1. BaAl2HfO6 [P-1]: r²SCAN modulus of elasticity in shear 48 GPa, E-modulus 124 GPa
2. CaY4AgAlBi [Ima2]: r²SCAN volume 27.8 A^3/atom
3. NaBa2La4Zn14Al6 [I4/mmm]: r2SCAN+rVV10 net magnetic moment μ 0.00 μB/atom
4. Na3AuO2 [P42/mnm]: r²SCAN density 4.65 g/cm3, decomposition energy ΔEd (compound minus competing phases) -30 meV atom⁻¹, atomization energy per atom 3.26 eV/atom
5. CdZn4Be3Se8 [Cmm2]: r²SCAN modulus of elasticity in shear 34 GPa, E-modulus 87 GPa
6. CaGd2Mg2Si3O12 [I41/acd]: r2SCAN+U, at the ground state's structure estimated EC − E_5d(Ce³⁺) 0.43 eV
7. Mo2P2O7 [C2/c]: r2SCAN+U largest atomic magnetic moment 2.20 μ_B, magnetisation μ0M 0.00 T, E(lowest non-FM order) − E(FM) -37 meV per magnetic atom
8. YHfTi2Ta3N10 [Amm2]: r²SCAN net magnetic moment μ 0.00 μB/atom
9. MgGaAlO4 [Imma]: r²SCAN density 4.52 g/cm3, decomposition energy ΔEd (compound minus competing phases) 63 meV atom⁻¹, atomization energy per atom 5.56 eV/atom
10. Li2Cr2O7 [P-3]: HSE theoretical bandgap energy 3.32 eV
11. BaPtSi3 [I4mm]: r²SCAN ΔEf -0.64 eV/atom
12. Rh4AgIn5 [P4/m], (310) surface: r2SCAN+rVV10 surface energy per unit area 1.29 J/m²
13. Ra3TeO6 [P-1]: HSE volume 17.7 A^3/atom
14. Fe2(TeO3)3 (iron(III) tellurite) [Pnma]: r²SCAN modulus of elasticity in shear 35 GPa, E-modulus 90 GPa
15. La2WO6 [C2/c]: r²SCAN modulus of elasticity in shear 49 GPa, E-modulus 128 GPa
16. MgHf4Nb6Sn4C8 [P2/m], compare: mixture: RPBE GGA-RPBE atomic volume 15.90 A^3/atom, formation energy computed using the RPBE functional -0.544 eV/atom
17. ThPt63 [Fm-3m]: r²SCAN bulk elastic modulus 256 GPa
18. Rb2MgZn2Si2H12 [R-3m]: DD-RSH-CAM with spin-orbit coupling theoretical bandgap energy 5.65 eV
19. Lu6WO12 [R-3]: HSE theoretical bandgap energy 4.34 eV
20. Mg8Ni7RuRh8In8 (3 0 1) [I-4m2], NSP calculation: r²SCAN surface energy per unit area 1.63 J/m²
21. Ba5Ru2O9I2 [R-3m]: r2SCAN+rVV10 ΔEf -2.30 eV/atom
22. Mg8Zn3GaSe12 (0 1 0) [Cm]: r²SCAN surface energy per unit area 0.47 J/m²
23. Li6CaTe4 [P42/nmc]: r2SCAN, over all directions conduction-band effective mass 0.48 m_0
24. Na4Li3Ag2Mg3Te8 [P1]: r²SCAN density 4.23 g/cm3, decomposition energy ΔEd (compound minus competing phases) 18 meV atom⁻¹, atomization energy per atom 2.85 eV/atom, total DOS at the Fermi energy 0.36 per eV per atom
25. Cs2MgGeSe4 (1 1 0) [I-42m]: HSE06, as a correction to r2SCAN+rVV10 ionisation energy calculated with HSE06 3.62 eV, electron affinity χ of the lowest-energy surface calculated with HSE06 0.62 eV
26. MgPdCd2 [I4/mmm], (112) surface, slab: large: BEEF-vdW, on RPBE's structures BEEF-vdW hydrogen adsorption energy E_ads 0.19 eV, ΔE_CO* (BEEF-vdW) -0.61 eV, ΔΔE_ads(H − CO) from DFT with BEEF-vdW 0.80 eV
27. Ir3PtSn4 [Pmn21]: DFT-LDA volume 19.0 A^3/atom
28. Ag2CdSiSe2S2 [C2]: r²SCAN modulus of elasticity in shear 16 GPa, E-modulus 43 GPa
29. Ru3Ge [P4/mmm], (001) surface, slab: large: r²SCAN r2SCAN-calculated fluorine adsorption energy ΔE_F -0.74 eV
30. Sr3LaMnCrO8 (1 1 0) [Amm2]: the study of adsorption in HSE06 (starting from r2SCAN's structures) ΔE_ads(OH) at the HSE06 level 0.29 eV
31. Ag5CuV2O8 [P1], (11-2) surface: r²SCAN surface energy per unit area 0.47 J/m²
32. Al3S4Cl [C2]: HSE theoretical bandgap energy 3.39 eV